| compound | symmetry | case | method | energy of substitution [eV] |
|---|---|---|---|---|
| ordered WS$_{1.5}$Te$_{0.5}$ | P3m1, no. 156 | As$_\text{S}$ defect (site 2 of 6), 1/18 substitution | r2SCAN+D3(BJ) | 1.79 |
| Cu3Au-type VIr$_3$ | - | Fe$_\text{V}$ defect, 1/8 substitution | SevenNet-0 (machine-learned potential) | 1.68 |